Calculated properties

With DFT-r2SCAN, we obtain for Ba3SnO4 (space group I4/mmm, no. 139) an electronic density of states near the Fermi level (within about 0.2 eV) of 0.197 states/eV per atom.
With DFT-r2SCAN, we obtain for Sr3AlO (space group Pm-3m, no. 221) an electronic density of states near the Fermi level (within about 0.2 eV) of 0.892 states/eV per atom, a polycrystalline shear modulus in the Voigt-Reuss-Hill approximation of 19.89 GPa, a Young's modulus (Voigt–Reuss–Hill average) of 51.75 GPa, a C11 of 54.37 GPa, a C12 of 37.84 GPa and a C44 of 35.30 GPa.
With DFT-r2SCAN, we obtain for NiCo2Pd (space group P4mm) an electronic density of states near the Fermi level (within about 0.2 eV) of 0.827 states/eV per atom, a Fermi-surface average of v_F of 3.727 10⁵ m/s, an electron spin polarization in an energy window around E_F of -64.79 %, a polycrystalline shear modulus in the Voigt-Reuss-Hill approximation of 91.24 GPa, a Young's modulus (Voigt–Reuss–Hill average) of 238.7 GPa and a C11 of 354.9 GPa.
With DFT-HSE06, we obtain for Hf2InN (space group P63/mmc) (+1% biaxial strain in the (11-20) plane) an electronic density of states near the Fermi level (within about 0.2 eV) of 0.306 states/eV per atom, a ΔE vs. the undeformed cell of 3.137 meV atom⁻¹ and a mean in-plane stress (negative in compression) of 3.052 GPa.
Calculations on GeSc2STe3 (space group R3m, no. 160) with DFT (LDA) yield an electronic density of states near the Fermi level (within about 0.2 eV) of 0.273 states/eV per atom.
Calculations on EuSrSb2As2 (space group Pm, no. 6) with LDA+U yield an electronic density of states near the Fermi level (within about 0.2 eV) of 0.329 states/eV per atom and a highest spin magnetic moment among all atomic sites of 6.704 Bohr magnetons.
With DFT-r2SCAN, we obtain for TiAl2 (space group Cmmm) (-3% biaxial strain in the (100) plane) an electronic density of states near the Fermi level (within about 0.2 eV) of 0.417 states/eV per atom, a ΔE vs. the undeformed cell of 22.92 meV atom⁻¹ and a mean in-plane stress (negative in compression) of -8.221 GPa.
Calculations on MgPd2Ga (space group P4/mmm, no. 123) with SCAN yield an electronic density of states near the Fermi level (within about 0.2 eV) of 0.436 states/eV per atom and a Fermi-surface average of v_F of 6.526 10⁵ m/s.
Calculations on C54-TiSi2 with HSEsol yield an electronic density of states near the Fermi level (within about 0.2 eV) of 0.284 states/eV per atom.
With DFT-r2SCAN, we obtain for Zr2Ru3PdSi3 (space group Amm2, no. 38) an electronic density of states near the Fermi level (within about 0.2 eV) of 0.633 states/eV per atom.
With DFT-HSE06, we obtain for Cu3Al (space group P63/mmc) an electronic density of states near the Fermi level (within about 0.2 eV) of 0.236 states/eV per atom.
Calculations on MoPd2 (space group R-3m, no. 166) with DFT-r2SCAN yield an electronic density of states near the Fermi level (within about 0.2 eV) of 0.988 states/eV per atom, a Fermi-surface average of v_F of 4.384 10⁵ m/s, a polarization-averaged intraband plasma energy of 6.821 eV, an ω_p (basal plane) of 7.684 eV, a c-axis Drude plasma frequency of 4.635 eV and a ρ_0λ averaged over transport directions of 6.397 10⁻¹⁶ Ω m².
With SG4, we obtain for La2TaNb3Co4 (space group C222, no. 21) an electronic density of states near the Fermi level (within about 0.2 eV) of 0.662 states/eV per atom.
Calculations on Hf2ZnN (space group Cmcm, no. 63) with optB86b-vdW yield an electronic density of states near the Fermi level (within about 0.2 eV) of 0.418 states/eV per atom.
Calculations on Ba2Zn3 (space group P-3m1, no. 164) with vdW-DF-cx yield an electronic density of states near the Fermi level (within about 0.2 eV) of 0.789 states/eV per atom.
Calculations on HfZrAu8 (space group P4/m, no. 83) with DFT-PBEsol (remark: doubtful) yield an electronic density of states near the Fermi level (within about 0.2 eV) of 0.343 states/eV per atom.
With DFT (LDA), we obtain for ZrNbMn2 (space group P4/mmm, no. 123) an electronic density of states near the Fermi level (within about 0.2 eV) of 0.931 states/eV per atom, a Fermi-surface average of v_F of 3.291 10⁵ m/s and a highest spin magnetic moment among all atomic sites of 0.001 Bohr magnetons.
Calculations on RhNi2Sn (space group P4/mmm) with DFT-r2SCAN yield an electronic density of states near the Fermi level (within about 0.2 eV) of 0.577 states/eV per atom, a Fermi-surface average of v_F of 2.991 10⁵ m/s, an electron spin polarization in an energy window around E_F of -35.71 % and a highest spin magnetic moment among all atomic sites of 0.491 Bohr magnetons.
With DFT-r2SCAN, we obtain for HgCu (space group P-6m2) an electronic density of states near the Fermi level (within about 0.2 eV) of 0.303 states/eV per atom.
Calculations on CuPbBi (space group F-43m, no. 216) with DFT-HSE06 yield an electronic density of states near the Fermi level (within about 0.2 eV) of 0.209 states/eV per atom, a Fermi-surface average of v_F of 5.647 10⁵ m/s, a polycrystalline shear modulus in the Voigt-Reuss-Hill approximation of 17.72 GPa, a Young's modulus (Voigt–Reuss–Hill average) of 48.13 GPa, a C11 of 107.5 GPa and a C12 of 31.12 GPa.
Calculations on NbPd6Sn (space group P4/mmm, no. 123) with DFT-r2SCAN yield an electronic density of states near the Fermi level (within about 0.2 eV) of 0.531 states/eV per atom.
Calculations on LaZnGa3 (space group I4mm, no. 107) with DFT-PBEsol yield an electronic density of states near the Fermi level (within about 0.2 eV) of 0.252 states/eV per atom, a polycrystalline shear modulus in the Voigt-Reuss-Hill approximation of 38.03 GPa, a Young's modulus (Voigt–Reuss–Hill average) of 98.32 GPa, a C11 of 111.9 GPa, a C12 of 51.72 GPa and a C13 of 67.34 GPa.
Calculations on VMnZn (space group I4mm, no. 107) with DFT-r2SCAN yield an electronic density of states near the Fermi level (within about 0.2 eV) of 0.532 states/eV per atom and a Fermi-surface average of v_F of 1.644 10⁵ m/s.
Calculations on Ti5WGa2 (space group I4/mmm) with DFT-r2SCAN (remark: doubtful: the average over energy may be far from the value at the Fermi level itself, and can even change the other way) yield an electronic density of states near the Fermi level (within about 0.2 eV) of 1.114 states/eV per atom.
With PBEsol+SOC, we obtain for CrSn4 (space group Im-3m) (on the lattice of CrAl4) an electronic density of states near the Fermi level (within about 0.2 eV) of 0.558 states/eV per atom, a highest spin magnetic moment among all atomic sites of 1.404 Bohr magnetons and a largest orbital moment magnitude on any atom of 0.008 Bohr magnetons.
With DFT (LDA), we obtain for MgVGe (space group P4/nmm, no. 129) (at 4 gigapascals) an electronic density of states near the Fermi level (within about 0.2 eV) of 0.489 states/eV per atom.
With LAK, we obtain for Ta3Pd (space group Pm-3n, no. 223) an electronic density of states near the Fermi level (within about 0.2 eV) of 0.985 states/eV per atom.
Calculations on IrRh5Ni3 (space group P31m, no. 157) (at the lattice parameters of Co5IrNi3) with DFT-PBEsol (remark: doubtful: two programs disagree under PBEsol) yield an electronic density of states near the Fermi level (within about 0.2 eV) of 1.264 states/eV per atom.
With HSE06+D3(BJ), we obtain for TaBrCl (space group P3m1, no. 156) an electronic density of states near the Fermi level (within about 0.2 eV) of 0.316 states/eV per atom, a Fermi-surface average of v_F of 6.656 10⁵ m/s, a C11 of 109.2 GPa, a C12 of 152.1 GPa, a C13 of 18.20 GPa and a C33 of 67.93 GPa.
With MS-PBEl, we obtain for CuSnSbTe (space group R3m) an electronic density of states near the Fermi level (within about 0.2 eV) of 0.144 states/eV per atom.
Calculations on IrRuGe4 (space group P4/mmm, no. 123) with LDA (VWN) yield an electronic density of states near the Fermi level (within about 0.2 eV) of 0.704 states/eV per atom.
With r²SCAN+SOC, we obtain for Sc2HfAu (space group P4/mmm) an electronic density of states near the Fermi level (within about 0.2 eV) of 1.005 states/eV per atom.